Calculated properties

Task: estimate the PBE+D3(BJ) result for ZrSSe in P3m1 (keeping the SnSSe lattice).
Answer: theoretical band gap 0.58 eV
As measured, ZrSSe (P-3m1) has a band gap of 1.46 eV (single crystal, n-type, approximate).

Task: estimate the DFT (PBEsol) result for Nb4AsP3 in Pmm2 (uniaxial strain ε = -0.75% along [010]).
Answer: theoretical band gap 0.00 eV